First-principles data

a Si dangling bond (backed by two Si and one O) near the interface of SiO2 on Si0.75Ge0.25(001) strained to Si (0.7 Å into the Si0.75Ge0.25 from interface 2, total charge 0, reaction: Si-H + HF → Si-F + H2) was studied in HISS (remark: one path at one site in one model; an end point may not be fully relaxed; not checked against measurements), where its initial-state energy EIS referenced to the isolated neutral passivated dangling bond and HF(g) equals 0.21 eV, its ETS − [E(neutral passivated site) + E(HF, gas)] equals 1.66 eV and its energy of the separated products relative to the separated reactants equals -0.91 eV. Within RPBE//rev-vdW-DF2, Mo–C6H6 bond cleavage in adsorbed Mo(C6H6), giving Mo* + C6H6*, on Mo(111) (remark: the saddle has no imaginary mode on a rigid slab; an earlier saddle may be higher) is found to have an energy barrier for the surface reaction from the adsorbed initial state of 1.34 eV. Within DFT-PBEsol, the band of the bend of OH bonded to Si (the lower in wavenumber of 2 such; one mode per cell) at the reacting site after the step O-SiH3* + H2O → O-SiH2(OH)* + H2 (earlier: SiH3(NiPr2) binds at O-H and loses NiPr2 as HNiPr2) on hydroxylated α-cristobalite SiO2(101) (single silanols, 4.9 OH/nm²) (1.6 nm² per periodic cell) (remark: such values missed their lab check in r2SCAN+rVV10; the product may have lower forms) is found to have a harmonic frequency ω of 1040 cm-1. Hafnium-site platinum in ordered Hf0.5Zr0.5O2 (No. 7) (alloy with ordered site occupancies, energetically preferred defect structure taken separately for each charge) was studied in DFT-HSE06 (remark: the supercell may bias an open shell's anisotropy; not checked against measurements), where its ΔEf (q = +1, EF = E_VBM) at a hydrostatic volume change ΔV/V0 = -1.5% equals 53 meV, its ΔEf (q = +1, EF = E_VBM) at a hydrostatic volume change ΔV/V0 = +1.5% equals -69 meV, its formation enthalpy change of the defect in charge state +1 with -2% equibiaxial strain in the (001) plane, Fermi energy at the valence-band edge equals 56 meV, its formation enthalpy change of the defect in charge state +1 with +2% equibiaxial strain in the (001) plane, Fermi energy at the valence-band edge equals -173 meV, its ΔE^f (q = +1, EF = Ev, σ ∥ [100], ε = -1%) equals 85 meV and its ΔE^f (q = +1, EF = Ev, σ ∥ [100], ε = +1%) equals -97 meV. The silicon–hydrogen complex (Si_Al–H_i) in alpha-aluminum(III) oxide (No. 167) (q = +1, S = 1/2, approximately C1 symmetry) was studied in DD-PBE0 on HSE06 geometries (remark: this charge is never the stable one), where its combined contribution of all aluminum atoms to the net spin magnetisation equals 0.01 electrons, its combined contribution of all hydrogen atoms to the net spin magnetisation equals 0.67 electrons, its combined contribution of all oxygen atoms to the net spin magnetisation equals 0.32 electrons and its combined contribution of all silicon atoms to the net spin magnetisation equals 0.00 electrons. HfO2:Ce (Pca2₁, Ce on 18.8% of cation sites) (zero external stress, one special quasi-random Hf26Ce6O64 cell, domain-wall-free switching with interchange of the spacer and polar layers) was studied in DFT-r2SCAN (remark: not checked against measurements; another path to the same state is lower), where its energy barrier for polarization reversal equals 49.8 meV per formula unit. a free-standing ZrO2 slab (parent phase: monoclinic P21/c, orientation: (100), cation layers: 6) (2 O removed per 28 Å² of each surface, with 2 F added in place of each) was studied in HSE06 on r2SCAN+rVV10 geometries (remark: not checked against measurements; the k-mesh can miss a band edge), where its mean electron affinity χ of the two faces, referenced to the bulk conduction band minimum equals 3.23 eV. the gas-phase dissociative ionization e⁻ + WEtF5 → WEtF4 + F⁺ + 2 e⁻ was studied in ωB97M-V//ωB97X-D3(BJ) (remark: not checked against measurements), where its thermodynamic threshold (T = 0 K) equals 21.59 eV. Within HSE06 (partly with r2SCAN force constants) + T-matrix and Boltzmann transport, Sn on Ge's site in diamond-cubic Ge (Fd-3m) (neutral, 1e20 defects/cm³) (remark: the same calculation in r2SCAN missed its lab check) is found to have an avg. phonon-defect scattering rate (ΔM only, f = 0.5 THz) of 0.0043 ns⁻¹, an avg. phonon-defect scattering rate (ΔM only, f = 1 THz) of 0.085 ns⁻¹, an avg. phonon-defect scattering rate (ΔM only, f = 1.5 THz) of 0.73 ns⁻¹, an avg. phonon-defect scattering rate (ΔM only, f = 2 THz) of 7.8 ns⁻¹, an avg. phonon-defect scattering rate (ΔM only, f = 3 THz) of 8.2 ns⁻¹ and an avg. phonon-defect scattering rate (ΔM only, f = 4 THz) of 3.4 ns⁻¹. gaseous cyclo[CH(CH3)CH2CH2CH2CH2CH2] was studied in PBE0-D3(BJ), where its shortest C-H distance equals 1.090 Å, its longest C-H bond length equals 1.10 Å and its C-C distance equals 1.52 Å. Within RPBE on rescaled r2SCAN geometries, a free-standing (100) slab, 1.29 nm thick, of nickel monoaluminide (NiAl) (No. 221) (thickness 9 atomic layers, two Al-terminated surfaces, plus an ordered top-side F adlayer, areal density 6.1 at./nm²) (remark: not checked against measurements) is found to have a fluorine adsorption energy ΔE_ads per adatom (referenced to ½ F2, negative if favorable, without zero-point correction) of -4.47 eV. Within ωB97X-D3(BJ), In(CH3)3 + SiH2 → In(SiH2CH3)(CH3)2 (insertion, gas phase) is found to have a distance between the In and C atoms of the reacting bond in the first reactant of 2.15 Å, a Mayer bond order (MBO) of the reactive In–C bond in the first reactant of 1.03 and a q_Hirshfeld(In) in the first reactant of 0.60 e. The reaction aniline → NHPh* + H* (by N-H scission, opening one of the surface's Si-N bonds) on β-Si3N4(0001) with surface group densities of 6.0 nm⁻² (OH) and 6.0 nm⁻² (NH) (at a gas pressure of 10 Pa, in a 1.50 nm² simulation cell) was studied in transition-state theory on rev-vdW-DF2//r2SCAN+rVV10 (remark: this method missed its lab check on sticking probabilities; the product can fall back, so it assumes a further step that takes 1 s; the slab has a lower form; with estimated vibrations), where its log10 of the net turnover frequency in s⁻¹ at 150 °C, neglecting competing reactions equals -28.4, its log10 of the net turnover frequency in s⁻¹ at 250 °C, neglecting competing reactions equals -25.7, its log10 of the net turnover frequency in s⁻¹ at 350 °C, neglecting competing reactions equals -23.9 and its log10 of the net turnover frequency in s⁻¹ at 450 °C, neglecting competing reactions equals -22.5. An O atom (bonded to 3 Ga; 2.91 Å from the defect) at an O vacancy holding one H (charge -1; as H on metal; the missing O was bonded to 3 Ga; nearest metals Ga at 1.7 Å, Ga at 1.9 Å, Ga at 2.3 Å, Ga at 3.4 Å and Ga at 3.6 Å) in glassy Ga2O3 was studied in HSE06 on r2SCAN geometries (remark: such values missed their lab check; a learned potential made the glass; metals trap two of the electrons, and in HSE06 such forms are almost never as stable as charge +1), where its electric quadrupole coupling constant C_Q of the O-17 nucleus equals 5.56 MHz. Within RPBE, P substituting for Al at the (101)[010] symmetric tilt grain boundary in θ-CuAl2 (one solute atom per 0.92 nm²) (remark: not checked against measurements; a lower structure of the clean boundary exists) is found to have a change in ideal work of separation per segregant atom, Rice-Wang thermodynamic model, segregant at its most favourable site on either fracture surface (negative if embrittling) of -0.66 eV. Y2Ni3Si5 (Ibam) (r2SCAN structure, axes c < a < b) was studied in LAK, where its specific Sharvin conductance, (001) plane equals 0.357 ×10¹⁵ S/m², its specific Sharvin conductance, (100) plane equals 0.246 ×10¹⁵ S/m², its specific Sharvin conductance, (010) plane equals 0.319 ×10¹⁵ S/m², its specific Sharvin conductance, (110) plane equals 0.282 ×10¹⁵ S/m², its specific Sharvin conductance, (101) plane equals 0.329 ×10¹⁵ S/m² and its specific Sharvin conductance, (011) plane equals 0.356 ×10¹⁵ S/m². the gas-phase reaction Mo(PF3)3 → Mo(PF3)2 + PF3 was studied in a collision-limit estimate on CCSD(T)//PBE0-D3(BJ) (remark: not checked against measurements; a ground state's spin is unsure), where its log10(k∞,max/s⁻¹) at 200 °C equals -8.4, its log10(k∞,max/s⁻¹) at 300 °C equals -3.3 and its log10(k∞,max/s⁻¹) at 400 °C equals 0.3. the gas-phase dissociative ionization e⁻ + SnMe3(NH2) → SnMe3 + NH2⁺ + 2 e⁻ was studied in PBE0-D3(BJ)//ωB97X-D3(BJ) (remark: not checked against measurements), where its thermodynamic threshold (T = 0 K) equals 14.28 eV. Within DFT-r2SCAN, decohesion at a (111) layer of bismuth atoms substituting for aluminum in Al (Fm-3m, no. 225) (Bi coverage 3.63 atoms nm⁻² or 1 per 4 primitive 1×1 cells, no net cell charge, cleavage through a 2.30 Å interlayer gap) (remark: the guests' form in the crystal is probably only metastable) is found to have an energy per unit area to pull the two halves far apart without relaxation of 1.240 J m⁻². One H2O molecule in Si-rich hydrogenated amorphous silicon nitride (a-SiN:H, 13 at.% H, Si52N56H16 supercell) (at the minimum-energy site of one simulation cell, centre 1.98 Å from the closest atom of the guest-free glass, closest contact H···H = 1.79 Å) was studied in r2SCAN+rVV10 (remark: not checked against measurements; the glass is a bond-switching model; for the intact gas, which may also react with the glass), where its incorporation energy relative to the isolated gas species (negative if bound) equals -0.33 eV and its ZPE correction to the solution energy equals 0.11 eV. oxygen vacancy (V_O) close to the interface between amorphous HfO2 and amorphous InGaZn4O7 (0.6 Å into the amorphous InGaZn4O7 from interface 1, total charge +2, reaction: H in the O vacancy + H on a nearby anion → the vacancy + H2) was studied in HISS (remark: one path at one site in one model; the products have a lower arrangement; not checked against measurements), where its activation energy of the reverse reaction equals 0.09 eV and its reaction energy (negative = exothermic) equals 0.75 eV. Ni-doped polar orthorhombic ZrO2 (Pca2₁) with Ni on 6.25% of cation sites and charge-compensating vacancies on 3.12% of O sites (cell and ions relaxed to zero stress, single Zr30Ni2O62 SQS cell, single-domain state, 1 along the long axis, 3 along P measured from the fluorite phase) was studied in DFT-PBEsol (remark: not checked against measurements), where its piezoelectric coefficient e33 equals -0.91 C/m2, its piezoelectric coefficient e31 equals -0.58 C/m2, its piezoelectric coefficient e32 equals -1.30 C/m2, its piezoelectric coefficient e15 equals -0.04 C/m2 and its piezoelectric coefficient e24 equals 0.81 C/m2. Ir(CH2CHCH2)2(CH2CCH2) adsorbed on Ir(111) was studied in optB88-vdW//rev-vdW-DF2 (remark: the same calculation in rev-vdW-DF2 missed its lab check), where its formation energy referenced to solid Ir and gas-phase CH4 and H2 equals 6.99 eV. Within DFT-HSE06, a Ga atom (bonded to 1 H at 1.88 Å and 4 N at 1.97 to 2.00 Å; bonded to the added H; 4.0 Å into the GaN from the interface at the N face (000-1) of GaN) at interstitial H (charge -1; 4.6 Å into the GaN from the interface at the N face (000-1) of GaN) in a stack of SiO2 on the polar faces of GaN (remark: one small model of the interface) is found to have a ground-state IAO charge of Ga of 0.84 e.